Calculations on [Hf(C3H2O4)2(OH)2]²⁻ dissolved in water (octahedral, singlet, ligand bound by 4 carboxyl O; ligand, in any protonation state: malonate) with B3LYP-D4/C-PCM with 12 explicit outer waters yield a mean Hf–O_carboxyl distance of 2.147 Å, an average Hf–OH bond length of 2.023 Å, a no. of H-bonds donated to outer H₂O of 2 and a number of hydrogen bonds accepted from outer-sphere water molecules of 9.